Task: estimate the DFT-HSE06 result for the (110) V2Mo surface [I4/mmm] (12.8 Å thin film).
Answer: work function Φ 4.84 eV

Q: What does DFT (LDA) give for the point defect Si_Ga (site 2 of 3) in Sr2AgGa4Ge3 [C222] (1 out of 12)?
A: The DOS near EF (about ±0.4 eV) is 0.335 states/eV per atom.

Q: What does vdW-DF-cx give for the (11-20) Ba6IrPt surface [R-3] (11.4 Å thin film)?
A: The DOS near EF (about ±0.2 eV) is 0.984 states/eV per atom.

Task: estimate the DD-PBE0 result for the neutral point defect Ga_Te in MgGaAlSe3Te [P1] (supercell of 35 atoms).
Answer: computed largest eigenvalue gap in the neighborhood of the Fermi level 1.340 eV, computed energy of the lowest unoccupied state relative to the highest occupied state 1.340 eV, M_tot per cell 1 Bohr magnetons and largest local magnetic moment (spin contribution) 0.204 Bohr magnetons

Task: estimate the EAM (force field) result for CoAl3 [P42/mnm].
Answer: bulk modulus 162 GPa

Q: What does r2SCAN+SOC give for ScPd2Cu [I4/mmm]?
A: The DOS near EF (about ±0.2 eV) is 0.303 states/eV per atom and the Fermi-surface average of vF is 6.756 10⁵ m/s.

Task: estimate the PET-MAD-S 1.6 (machine-learned potential) result for ZrMoGe [Pnma].
Answer: volume 17.6 Å3/atom

Task: estimate the DFT-PBEsol result for Co11Pd3Ni2 [Pm].
Answer: DOS near EF (about ±0.4 eV) 0.955 states/eV per atom, spin polarisation in the vicinity of the Fermi level -63.55 % and largest local magnetic moment (spin contribution) 1.852 Bohr magnetons